Simulation summary

Q: What does HSE06 give for the (100) surface of MgTiIrPt [I-4m2] (10.3 Å film) (remark: doubtful: it includes the strain energy of another functional's geometry)?
A: The surface energy is 2.2 J m-2.

Task: estimate the r2SCAN+D3(BJ) result for a neutral Hf-site vacancy (next to 6 S) in Hf2 S4 Se6 Sn3 [P3m1, #156] (45-atom cell, from the pure elements).
Answer: formation enthalpy 9.6 eV

Q: What does PBEsol give for Al2 Ca1 Rh2(100) surface [P4/nmm, #129] (4.3 Å film)?
A: The vacuum work function is 3.1 eV.

Q: What does HSE06 give for a neutral O interstitial in AuAg7 [Fm-3m] (32-atom cell) (remark: doubtful)?
A: The mean density of states in a window of roughly ±0.4 eV centred on EF is 0.239 states/eV per atom.

Q: What does HSE06 give for the (11-20) surface of LiRaFeF6 [P312] (5.3 Å film)?
A: The mean nearest-neighbour distance is 1.977 Å, the slab thickness d between the centres of the outermost atoms is 4.728 Å and the separation of the closest pair of atoms is 1.855 Å.

Task: estimate the r²SCAN result for Si replacing Al (next to 8 Al, 2 Nb, 1 Ta and 1 W) in Al9 Nb1 Ta1 W1 [Fmm2, #42] (1 in 27).
Answer: substitution energy E_sub 0.7 eV

Task: estimate the r²SCAN result for the (101) surface of PdAuAl4 [P4/mmm] (13.7 Å film).
Answer: surface energy 1.3 J m-2

Task: estimate the PBEsol+U result for Ag1 O6 V2(110) surface [P1̄, #2] (9.9 Å film).
Answer: largest local spin magnetic moment μ_spin 0.416 μB

Q: What does r²SCAN give for In replacing Si in Co3 Sc2 Si1 [P6₃/mmc, #194] (1 in 6)?
A: The lattice parameter a is 5.006 Å, the c is 7.509 Å, the average distance from the impurity site to the 6 nearest atoms is 2.539 Å and the volume change per atom is 2.209 %.

Task: estimate the PBEsol result for Ba3Hf2VO9 [P-3m1] (remark: doubtful).
Answer: mean density of states in a window of roughly ±0.4 eV centred on EF 0.220 states/eV per atom

Q: What does r2SCAN+D3(BJ) give for vanadium replacing Ga in beta-gallium nitride (1 in 16)?
A: The net μ_spin per cell is 2 μB and the largest local spin magnetic moment μ_spin is 1.575 μB.

Q: What does r2SCAN+D3(BJ)-ATM give for In1 Rh4 Se8(001) surface [F4̄3m, #216] (5.3 Å film)?
A: The mean density of states in a window of roughly ±0.2 eV centred on EF is 0.638 states/eV per atom.

Q: What does optB88-vdW give for a neutral Te-site vacancy (site 3 of 4) in ordered Hf₀.₆Zr₀.₄S₁.₂Te₀.₈ [P1, #1] (30-atom cell)?
A: The mean density of states in a window of roughly ±0.4 eV centred on EF is 0.395 states/eV per atom.

Q: What does MEAM (force field) give for Al3 Ni7(010) surface [C2/m, #12] (7.3 Å film)?
A: The surface energy is 1.8 J m-2.

Task: estimate the LDA result for a (110)-oriented film of Te1 Zr3 (about 10 Å thick).
Answer: mean density of states in a window of roughly ±0.2 eV centred on EF 1.122 states/eV per atom

Q: What does r²SCAN give for the (110) surface of Sc3Au2Cu [P4/mmm] (4.7 Å film)?
A: The mean density of states in a window of roughly ±0.2 eV centred on EF is 0.786 states/eV per atom.

Task: estimate the HSE06 result for Cu1 O1 S1 Sc1(100) surface [P4/nmm, #129] (3.6 Å film).
Answer: E_vac − E_VBM 5.2 eV

Q: What does vdW-DF3-opt1 give for ordered Sr₀.₅Ca₀.₅Ga(010) surface [Amm2, #38] (8.2 Å film)?
A: The theoretical bandgap energy is 0.0 eV.

Task: estimate the r2SCAN+rVV10 result for a neutral Sc-site vacancy (next to 8 Au) in Au3 Pt1 Sc4 [Pmmm, #47] (32-atom cell, from the pure elements).
Answer: formation enthalpy 1.9 eV

Task: estimate the MACE-MPA-0 (machine-learned potential) result for Fe substituting for Ni in VNiP [P-62m] (1 in 9).
Answer: substitution energy E_sub -0.1 eV

Task: estimate the HSEsol result for Ca1 Cu2 Zn2(100) surface [I4/mmm, #139] (6.2 Å film) (remark: doubtful: it includes the strain energy of another functional's geometry).
Answer: surface energy 1.0 J m-2

Task: estimate the TM result for Co2 Mn4 Pt3 [C2/m, #12].
Answer: net magnetization 1.8 μ_B/atom

Task: estimate the HSEsol result for Ga1 Pd2 Rh1 Sc4 [R3̄m, #166].
Answer: mean density of states in a window of roughly ±0.4 eV centred on EF 0.423 states/eV per atom

Q: What does r2SCAN+D3(BJ) give for Si replacing Al in Al1 Rb6 Sb3 [P2₁/m, #11] (1 in 4) (remark: doubtful: the moment doesn't fit the electron count, so bands are partly filled on this k-mesh)?
A: The theoretical largest eigenvalue gap in the neighborhood of the Fermi level is 0.572 eV and the theoretical energy of the lowest unoccupied state relative to the highest occupied state is 0.000 eV.